According to r2SCAN+rVV10, co-substituted orthorhombic HfO₂ (space group Pbcn, No. 60) with cation-site occupancies of 3.12% La and 3.12% Sc and 1.56% of the O sublattice unoccupied to balance the charge (zero pressure, one Hf₃₀LaScO₆₃ SQS) has an ECN(O) of 2.9 and a mean O bond length of 2.083 Å.
According to r2SCAN+rVV10, Y,Ti-codoped polar orthorhombic (Pca2_1) HfO₂ with Y on 6.25% and Ti on 3.12% of the cation sites and compensating vacancies on 1.56% of the O sites (zero pressure, one Hf₂₉Y₂TiO₆₃ SQS) has an ECN(O) of 3.4 and a mean O bond length of 2.128 Å.
According to r2SCAN+rVV10, monoclinic (P21/c) ZrO2 with La on 6.25% of the cation sites and Ta on 6.25% of the cation sites (clamped to the polar phase's (001) plane at 0% biaxial strain, in its own lowest orientation, one quasi-random Zr28La2Ta2O64 cell) has an ECN(O) of 3.3 and a mean O bond length of 2.141 Å.
According to r2SCAN+rVV10, Ge-doped orthorhombic Pbcn Hf₀.₅Zr₀.₅O₂ with 18.8% of cation sites doped (zero pressure, one Hf₁₃Zr₁₃Ge₆O₆₄ SQS) has an ECN(O) of 2.8 and a mean O bond length of 2.047 Å.